First-principles data

- isolated Ti⁰–As⁰ atom pair, lowest electronic state found, relative to the separate atoms: scalar-relativistic MP2 (remark: not checked against measurements) interaction energy (0.25 Å apart) 7870.9 eV, interaction energy (0.3 Å apart) 5115.7 eV, interaction energy (0.35 Å apart) 3521.9 eV, interaction energy (0.4 Å apart) 2510.3 eV, interaction energy (0.45 Å apart) 1751.8 eV, interaction energy (0.5 Å apart) 1247.9 eV
- isolated Al⁰–Pb⁰ atom pair, lowest electronic state found, relative to the separate atoms: scalar-relativistic PBE0 (remark: not checked against measurements) interaction energy (0.6 Å apart) 891.6 eV, interaction energy (0.7 Å apart) 538.8 eV, interaction energy (0.8 Å apart) 338.2 eV, interaction energy (0.9 Å apart) 212.8 eV
- an isolated pair of neutral Cu and Tc atoms, lowest electronic state found, relative to the separate atoms: scalar-relativistic CCSD(T) (remark: not checked against measurements) interaction energy (0.3 Å apart) 7974.9 eV, interaction energy (0.35 Å apart) 5363.5 eV, interaction energy (0.4 Å apart) 3714.7 eV, interaction energy (0.45 Å apart) 2650.0 eV, interaction energy (0.5 Å apart) 1948.7 eV, interaction energy (0.6 Å apart) 1037.7 eV
- an isolated pair of neutral As and Ag atoms, lowest electronic state found, relative to the separate atoms: scalar-relativistic MP2 (remark: not checked against measurements) interaction energy (0.8 Å apart) 448.8 eV, interaction energy (0.9 Å apart) 281.8 eV, interaction energy (1 Å apart) 174.4 eV, interaction energy (1.1 Å apart) 107.5 eV, interaction energy (1.2 Å apart) 66.38 eV, interaction energy (1.3 Å apart) 41.14 eV
- isolated C⁰–Ru⁰ atom pair, lowest electronic state found, relative to the separate atoms: scalar-relativistic LDA (remark: not checked against measurements) interaction energy (0.15 Å apart) 8704.1 eV, interaction energy (0.2 Å apart) 5127.0 eV, interaction energy (0.25 Å apart) 3257.9 eV, interaction energy (0.3 Å apart) 2137.8 eV, interaction energy (0.35 Å apart) 1448.9 eV, interaction energy (0.4 Å apart) 1014.4 eV
- isolated Ca⁰–V⁰ atom pair, lowest electronic state found, relative to the separate atoms: scalar-relativistic r2SCAN (remark: not checked against measurements; r2SCAN's free V atom has a configuration that isn't the lowest in CCSD(T)) interaction energy (1.4 Å apart) 13.02 eV, interaction energy (1.5 Å apart) 8.124 eV, interaction energy (1.6 Å apart) 4.943 eV, interaction energy (1.8 Å apart) 1.661 eV, interaction energy (2 Å apart) 0.251 eV, interaction energy (2.2 Å apart) -0.417 eV
- isolated Li⁰–Si⁰ atom pair, lowest electronic state found, relative to the separate atoms: scalar-relativistic CCSD(T) (remark: not checked against measurements) interaction energy (1.2 Å apart) 8.455 eV, interaction energy (1.3 Å apart) 6.107 eV, interaction energy (1.4 Å apart) 4.336 eV, interaction energy (1.5 Å apart) 2.671 eV, interaction energy (1.6 Å apart) 1.296 eV, interaction energy (1.8 Å apart) -0.476 eV
- isolated Cd⁰–In⁰ atom pair, lowest electronic state found, relative to the separate atoms: scalar-relativistic LDA (remark: not checked against measurements) interaction energy (0.35 Å apart) 8926.8 eV, interaction energy (0.4 Å apart) 6166.3 eV, interaction energy (0.45 Å apart) 4462.8 eV, interaction energy (0.5 Å apart) 3326.2 eV, interaction energy (0.6 Å apart) 1892.4 eV, interaction energy (0.7 Å apart) 1085.7 eV
- an isolated pair of neutral Br and La atoms, lowest electronic state found, relative to the separate atoms: scalar-relativistic PBE0 (remark: not checked against measurements) interaction energy (2.2 Å apart) -2.640 eV, interaction energy (2.4 Å apart) -4.127 eV
- isolated N⁰–Te⁰ atom pair, lowest electronic state found, relative to the separate atoms: scalar-relativistic r2SCAN (remark: not checked against measurements) interaction energy (1 Å apart) 66.39 eV, interaction energy (1.1 Å apart) 40.30 eV, interaction energy (1.2 Å apart) 22.97 eV, interaction energy (1.3 Å apart) 11.93 eV, interaction energy (1.4 Å apart) 5.116 eV, interaction energy (1.5 Å apart) 1.066 eV
- isolated B⁰–C⁰ atom pair, lowest electronic state found, relative to the separate atoms: scalar-relativistic PBE0 (remark: not checked against measurements) interaction energy (0.25 Å apart) 505.2 eV, interaction energy (0.3 Å apart) 336.2 eV, interaction energy (0.35 Å apart) 233.2 eV, interaction energy (0.4 Å apart) 167.9 eV, interaction energy (0.45 Å apart) 125.0 eV, interaction energy (0.5 Å apart) 95.70 eV
- isolated Al⁰–Ag⁰ atom pair, lowest electronic state found, relative to the separate atoms: scalar-relativistic LDA (remark: not checked against measurements) interaction energy (0.2 Å apart) 10942.5 eV, interaction energy (0.25 Å apart) 6712.3 eV, interaction energy (0.3 Å apart) 4421.4 eV, interaction energy (0.35 Å apart) 3081.9 eV, interaction energy (0.4 Å apart) 2192.9 eV, interaction energy (0.45 Å apart) 1572.8 eV
- isolated S⁰–Kr⁰ atom pair, lowest electronic state found, relative to the separate atoms: scalar-relativistic ωB97M-V (remark: not checked against measurements) interaction energy (0.2 Å apart) 10714.9 eV, interaction energy (0.25 Å apart) 6582.9 eV, interaction energy (0.3 Å apart) 4279.9 eV, interaction energy (0.35 Å apart) 2938.3 eV, interaction energy (0.4 Å apart) 2114.7 eV, interaction energy (0.45 Å apart) 1565.9 eV
- isolated He⁰–Ta⁰ atom pair, lowest electronic state found, relative to the separate atoms: scalar-relativistic CCSD(T) (remark: not checked against measurements; lacks spin-orbit coupling, which matters here) interaction energy (3.25 Å apart) 0.037 eV
- an isolated pair of neutral Zn and Kr atoms, lowest electronic state found, relative to the separate atoms: scalar-relativistic PBE0 (remark: not checked against measurements) interaction energy (2 Å apart) 3.232 eV, interaction energy (2.2 Å apart) 1.842 eV, interaction energy (2.4 Å apart) 1.072 eV, interaction energy (2.6 Å apart) 0.624 eV, interaction energy (2.8 Å apart) 0.358 eV, interaction energy (3 Å apart) 0.200 eV
- isolated O⁰–Ca⁰ atom pair, lowest electronic state found, relative to the separate atoms: scalar-relativistic LDA (remark: not checked against measurements) interaction energy (1.4 Å apart) -2.802 eV, interaction energy (1.5 Å apart) -4.616 eV
- isolated Pd⁰–Hf⁰ atom pair, lowest electronic state found, relative to the separate atoms: scalar-relativistic CCSD(T) (remark: not checked against measurements; lacks spin-orbit coupling, which matters here; less sure, as one determinant describes the pair poorly) interaction energy (1.2 Å apart) 83.23 eV
- an isolated pair of neutral Be and Na atoms, lowest electronic state found, relative to the separate atoms: scalar-relativistic PBE0 (remark: not checked against measurements) interaction energy (1.2 Å apart) 8.699 eV, interaction energy (1.3 Å apart) 6.793 eV, interaction energy (1.4 Å apart) 5.358 eV, interaction energy (1.5 Å apart) 4.220 eV, interaction energy (1.6 Å apart) 3.296 eV, interaction energy (1.8 Å apart) 1.944 eV
- isolated C⁰–Te⁰ atom pair, lowest electronic state found, relative to the separate atoms: scalar-relativistic CCSD(T) (remark: not checked against measurements) interaction energy (1.6 Å apart) -2.639 eV, interaction energy (1.8 Å apart) -4.653 eV
- isolated V⁰–Pt⁰ atom pair, lowest electronic state found, relative to the separate atoms: scalar-relativistic ωB97M-V (remark: not checked against measurements) interaction energy (0.7 Å apart) 707.9 eV, interaction energy (0.8 Å apart) 404.4 eV, interaction energy (0.9 Å apart) 238.2 eV
- an isolated pair of neutral Pd and Re atoms, lowest electronic state found, relative to the separate atoms: scalar-relativistic MP2 (remark: not checked against measurements; lacks spin-orbit coupling, which matters here; less sure, as one determinant describes the pair poorly) interaction energy (1.8 Å apart) 3.790 eV, interaction energy (2 Å apart) 0.244 eV
- isolated Ag⁰–Sn⁰ atom pair, lowest electronic state found, relative to the separate atoms: scalar-relativistic r2SCAN (remark: not checked against measurements) interaction energy (0.8 Å apart) 654.8 eV, interaction energy (0.9 Å apart) 411.6 eV, interaction energy (1 Å apart) 266.2 eV, interaction energy (1.1 Å apart) 174.3 eV, interaction energy (1.2 Å apart) 112.7 eV, interaction energy (1.3 Å apart) 71.91 eV
- an isolated pair of neutral He and Pd atoms, lowest electronic state found, relative to the separate atoms: scalar-relativistic r2SCAN (remark: not checked against measurements) interaction energy (0.3 Å apart) 811.8 eV, interaction energy (0.35 Å apart) 562.4 eV, interaction energy (0.4 Å apart) 395.1 eV, interaction energy (0.45 Å apart) 281.8 eV, interaction energy (0.5 Å apart) 204.2 eV, interaction energy (0.6 Å apart) 112.4 eV
- an isolated pair of neutral Ti and Ga atoms, lowest electronic state found, relative to the separate atoms: scalar-relativistic CCSD(T) (remark: not checked against measurements) interaction energy (1.2 Å apart) 40.75 eV, interaction energy (1.3 Å apart) 26.71 eV, interaction energy (1.4 Å apart) 17.73 eV, interaction energy (1.5 Å apart) 11.62 eV, interaction energy (1.6 Å apart) 7.536 eV, interaction energy (1.8 Å apart) 2.942 eV